Computed values

RuAuSb6 (ruthenium gold antimonide) (space group No. 12); r²SCAN+rVV10; zz component of the Au electric-field-gradient tensor in its principal axis system -1.28 ×10²¹ V/m²; quadrupole asymmetry parameter for gold 0.60
ZrTiNb (space group I212121); r2SCAN meta-GGA; zz component of the Zr electric-field-gradient tensor in its principal axis system 6.50 ×10²¹ V/m²; quadrupole asymmetry parameter for zirconium 0.17; magnitude of the Zr quadrupole coupling constant 27.6 MHz; highest Zr NQR frequency 8.24 MHz; zz component of the Ti electric-field-gradient tensor in its principal axis system 2.58 ×10²¹ V/m²; quadrupole asymmetry parameter for titanium 0.83
YAuSe2 (space group P-421m); r2SCAN meta-GGA; zz component of the Au electric-field-gradient tensor in its principal axis system 9.87 ×10²¹ V/m²; quadrupole asymmetry parameter for gold 0.00; magnitude of the Au quadrupole coupling constant 131 MHz; highest Au NQR frequency 65.3 MHz
Au1 Fr5 O2 Te1 (space group No. 123); r²SCAN+rVV10; zz component of the Au electric-field-gradient tensor in its principal axis system -61.3 ×10²¹ V/m²; quadrupole asymmetry parameter for gold 0.00; magnitude of the Au quadrupole coupling constant 810 MHz; highest Au NQR frequency 405 MHz
Rh5IrPt2 (space group I4/mmm); r2SCAN meta-GGA; zz component of the Ir electric-field-gradient tensor in its principal axis system -3.75 ×10²¹ V/m²; quadrupole asymmetry parameter for iridium 0.00; magnitude of the Ir quadrupole coupling constant 74.0 MHz; highest Ir NQR frequency 37.0 MHz; zz component of the Pt electric-field-gradient tensor in its principal axis system 2.18 ×10²¹ V/m²; quadrupole asymmetry parameter for platinum 0.00
Sr2Pt2Cu (space group Immm); r2SCAN meta-GGA; zz component of the Pt electric-field-gradient tensor in its principal axis system -33.5 ×10²¹ V/m²; quadrupole asymmetry parameter for platinum 0.95
intermetallic Sc2IrAl (space group No. 123); r2SCAN meta-GGA; zz component of the Ir electric-field-gradient tensor in its principal axis system -9.30 ×10²¹ V/m²; quadrupole asymmetry parameter for iridium 0.00
PrAu2Si2 (space group I4/mmm); r2SCAN meta-GGA; zz component of the Au electric-field-gradient tensor in its principal axis system -11.9 ×10²¹ V/m²; quadrupole asymmetry parameter for gold 0.00; magnitude of the Au quadrupole coupling constant 157 MHz; highest Au NQR frequency 78.5 MHz; zz component of the Si electric-field-gradient tensor in its principal axis system 0.61 ×10²¹ V/m²
intermetallic NiIr (space group No. 12); r2SCAN meta-GGA; zz component of the Ir electric-field-gradient tensor in its principal axis system 6.33 ×10²¹ V/m²; quadrupole asymmetry parameter for iridium 0.33
intermetallic Sc3RuAu2 (space group No. 123); r2SCAN meta-GGA; zz component of the Au electric-field-gradient tensor in its principal axis system -7.95 ×10²¹ V/m²; quadrupole asymmetry parameter for gold 0.00
intermetallic Ta2AuAl3 (space group No. 194); r2SCAN meta-GGA; zz component of the Au electric-field-gradient tensor in its principal axis system 5.82 ×10²¹ V/m²; quadrupole asymmetry parameter for gold 0.00
BaBiAuTe3 (space group P21/m); r²SCAN+rVV10; zz component of the Au electric-field-gradient tensor in its principal axis system 6.62 ×10²¹ V/m²; quadrupole asymmetry parameter for gold 0.79; magnitude of the Au quadrupole coupling constant 87.6 MHz; highest Au NQR frequency 48.1 MHz
intermetallic Sc5Fe2Au (space group No. 140); r2SCAN meta-GGA; zz component of the Au electric-field-gradient tensor in its principal axis system 3.97 ×10²¹ V/m²; quadrupole asymmetry parameter for gold 0.00; magnitude of the Au quadrupole coupling constant 52.5 MHz; highest Au NQR frequency 26.3 MHz
intermetallic Y2IrPd3In2 (space group No. 156); r2SCAN meta-GGA; zz component of the Ir electric-field-gradient tensor in its principal axis system -4.87 ×10²¹ V/m²; quadrupole asymmetry parameter for iridium 0.00; magnitude of the Ir quadrupole coupling constant 96.2 MHz; highest Ir NQR frequency 48.1 MHz
AcPdPt2Ga2 (space group P-3m1); r2SCAN meta-GGA; zz component of the Pt electric-field-gradient tensor in its principal axis system 12.3 ×10²¹ V/m²; quadrupole asymmetry parameter for platinum 0.00
intermetallic RuIr (space group No. 187); r2SCAN meta-GGA; zz component of the Ir electric-field-gradient tensor in its principal axis system -1.25 ×10²¹ V/m²; quadrupole asymmetry parameter for iridium 0.00; magnitude of the Ir quadrupole coupling constant 24.7 MHz; highest Ir NQR frequency 12.3 MHz
SrCa2IrO5 (strontium calcium iridium oxide) (space group No. 71); r2SCAN meta-GGA; zz component of the Ir electric-field-gradient tensor in its principal axis system 9.88 ×10²¹ V/m²; quadrupole asymmetry parameter for iridium 0.27; magnitude of the Ir quadrupole coupling constant 195 MHz; highest Ir NQR frequency 98.6 MHz
Pa2Os3Si (protactinium osmium silicide) (space group No. 166); r2SCAN meta-GGA; zz component of the Os electric-field-gradient tensor in its principal axis system 26.3 ×10²¹ V/m²; quadrupole asymmetry parameter for osmium 0.48; magnitude of the Os quadrupole coupling constant 546 MHz; highest Os NQR frequency 283 MHz
Ag1 Au2 Gd2 Mg3 Y1 (space group No. 38); r2SCAN meta-GGA; zz component of the Au electric-field-gradient tensor in its principal axis system 20.3 ×10²¹ V/m²; quadrupole asymmetry parameter for gold 0.07; magnitude of the Au quadrupole coupling constant 269 MHz; highest Au NQR frequency 135 MHz
intermetallic MgAu4 (space group No. 87); r2SCAN meta-GGA; zz component of the Au electric-field-gradient tensor in its principal axis system -5.53 ×10²¹ V/m²; quadrupole asymmetry parameter for gold 0.91
Pt7CuGe2 (space group I4/mmm); r2SCAN meta-GGA; zz component of the Ge electric-field-gradient tensor in its principal axis system -0.59 ×10²¹ V/m²
YCuAuSi2 (yttrium copper gold silicide) (space group No. 119); r2SCAN meta-GGA; zz component of the Au electric-field-gradient tensor in its principal axis system -10.8 ×10²¹ V/m²; quadrupole asymmetry parameter for gold 0.00; magnitude of the Au quadrupole coupling constant 142 MHz; highest Au NQR frequency 71.1 MHz; zz component of the Si electric-field-gradient tensor in its principal axis system -0.86 ×10²¹ V/m²; quadrupole asymmetry parameter for silicon 0.42
intermetallic Ag4AuSn (space group No. 38); r2SCAN meta-GGA; zz component of the Au electric-field-gradient tensor in its principal axis system 2.44 ×10²¹ V/m²; quadrupole asymmetry parameter for gold 0.97; magnitude of the Au quadrupole coupling constant 32.2 MHz; highest Au NQR frequency 18.5 MHz
intermetallic CaLa3Zn2 (space group No. 123); r2SCAN meta-GGA; zz component of the Ca electric-field-gradient tensor in its principal axis system 0.67 ×10²¹ V/m²; quadrupole asymmetry parameter for calcium 0.00; magnitude of the Ca quadrupole coupling constant 0.659 MHz; highest Ca NQR frequency 0.141 MHz; zz component of the Zn electric-field-gradient tensor in its principal axis system 0.41 ×10²¹ V/m²; quadrupole asymmetry parameter for zinc 0.00